Q: What does r²SCAN+D3(BJ) give for a neutral V_Sn center (site 2 of 2) in hexagonal SnC in P63mc (biaxial ε_∥ = +0.8% on (0001), 32 atoms/cell)?
A: The net spin magnetic moment per cell is 2 μB and the maximum spin magnetic moment on a single atom is 0.528 μB.

Q: What does hybrid DFT (HSE06) give for a Ti_Ga center in trigonal Cu2ScGaO4 in P-3m1 (1/4 substitution)?
A: The net spin magnetic moment per cell is 1 μB and the maximum spin magnetic moment on a single atom is 0.888 μB.

Q: What does DFT-PBEsol give for a Ge_Al center (site 1 of 3) in rhombohedral YAl3O6 in R3 (16.7% Ge doping)?
A: The net spin magnetic moment per cell is 0.905 μB and the maximum spin magnetic moment on a single atom is 0.230 μB.

Task: estimate the DFT-PBEsol result for a S_F center in rocksalt RbF in Fm-3m (1/16 substitution).
Answer: net spin magnetic moment per cell 1 μB and maximum spin magnetic moment on a single atom 0.723 μB

Task: estimate the DFT-PBE result for a Ti_V center in beta-Mn2V2O7 in C2/m (16.7% Ti doping).
Answer: net spin magnetic moment per cell 29 μB and maximum spin magnetic moment on a single atom 4.179 μB

Task: estimate the DFT (r2SCAN) result for a Cl_O center (6-fold site) in tetragonal Sr2HfRuO6 in I4/m (16.7% Cl doping).
Answer: net spin magnetic moment per cell 1 μB and maximum spin magnetic moment on a single atom 0.792 μB

Task: estimate the mBJ result for a neutral V_P center in marcasite-type FeP2 (cell size N_atoms = 24).
Answer: net spin magnetic moment per cell 2.987 μB and maximum spin magnetic moment on a single atom 1.551 μB

Task: estimate the DFT-PBE result for Te substituting for Br in matlockite-type BaFBr in P4/nmm (25% Te).
Answer: net spin magnetic moment per cell 1 μB and maximum spin magnetic moment on a single atom 0.576 μB

Task: estimate the PBE+U result for a N_O center in rhombohedral BaTiO3 in R3m (8.33% N doping).
Answer: net spin magnetic moment per cell 1 μB and maximum spin magnetic moment on a single atom 0.715 μB

Q: What does DFT (r2SCAN) give for an Ag_Co center in CoAl2O4 spinel (1/8 substitution) (remark: doubtful: the moment doesn't fit the electron count, so bands are partly filled on this k-mesh)?
A: The net spin magnetic moment per cell is 2.533 μB and the maximum spin magnetic moment on a single atom is 2.530 μB.

Q: What does DFT (LDA) give for a neutral V_Sn center in orthorhombic SnHfO4 in Cmmm (cell size N_atoms = 24)?
A: The net spin magnetic moment per cell is 3.997 μB and the maximum spin magnetic moment on a single atom is 0.725 μB.

Q: What does DFT-PBE give for a Ti_Tl center (next to 1 As and 3 P) in rhombohedral TlAlPAs in R3m (1/8 substitution)?
A: The net spin magnetic moment per cell is 0.926 μB and the maximum spin magnetic moment on a single atom is 0.499 μB.

Task: estimate the DFT (r2SCAN) result for Cl substituting for S (site 2 of 4) in Zn5S4Se in R3m (25% Cl) (remark: doubtful).
Answer: net spin magnetic moment per cell 0.158 μB and maximum spin magnetic moment on a single atom 0.047 μB

Task: estimate the DFT-PBEsol result for a Ni_Ga center in monoclinic AlInGaPSb2 in P21 (1/4 substitution) (remark: doubtful).
Answer: net spin magnetic moment per cell 0.465 μB and maximum spin magnetic moment on a single atom 0.128 μB

Task: estimate the DFT (LDA) result for a Hf_Y center in trigonal YCuZnP2 in P3m1 (1/6 substitution) (remark: doubtful).
Answer: net spin magnetic moment per cell 0.276 μB and maximum spin magnetic moment on a single atom 0.071 μB

Q: What does DFT-PBE give for a Nb_Hf center in tetragonal HfGeO4 in I41/a (1/4 substitution)?
A: The net spin magnetic moment per cell is 1 μB and the maximum spin magnetic moment on a single atom is 0.528 μB.

Q: What does TPSS give for a neutral H interstitial in Hf3TiO8 in I-42m (24-atom cell)?
A: The net spin magnetic moment per cell is 1 μB and the maximum spin magnetic moment on a single atom is 0.592 μB.

Task: estimate the PBE+D3(BJ) result for C substituting for N (site 3 of 8) in Ge2SiN4 in Pm (1 in 16).
Answer: net spin magnetic moment per cell 1 μB and maximum spin magnetic moment on a single atom 0.590 μB

Q: What does DFT (r2SCAN) give for an Y_Zr center (8-fold site) in tetragonal Zr3GeO8 in I-42m (1/6 substitution)?
A: The net spin magnetic moment per cell is 1 μB and the maximum spin magnetic moment on a single atom is 0.105 μB.

Q: What does DFT-PBEsol give for a neutral Vac_V center in orthorhombic Li3VO4 in Pmn21 (cell size N_atoms = 32)?
A: The net spin magnetic moment per cell is 0.999 μB and the maximum spin magnetic moment on a single atom is 0.376 μB.

Task: estimate the DFT-PBE result for a neutral V_Sb center (site 3 of 3) in triclinic Al2AsSb in P1 (cell size N_atoms = 24) (remark: doubtful).
Answer: net spin magnetic moment per cell 0.394 μB and maximum spin magnetic moment on a single atom 0.059 μB

Task: estimate the DFT (LDA) result for C substituting for N in BN in Fmm2 (under +0.75% of biaxial strain in the (010) plane, 1 in 12).
Answer: net spin magnetic moment per cell 0.939 μB and maximum spin magnetic moment on a single atom 0.159 μB

Task: estimate the DFT-PBE result for a neutral Al_i center in tetragonal Al3AsSb2 in P-4m2 (cell size N_atoms = 24) (remark: doubtful).
Answer: net spin magnetic moment per cell 0.145 μB and maximum spin magnetic moment on a single atom 0.006 μB

Task: estimate the TPSS result for a Cl_O center in orthorhombic Si2N2O in Cmc21 (1/6 substitution).
Answer: net spin magnetic moment per cell 1 μB and maximum spin magnetic moment on a single atom 0.172 μB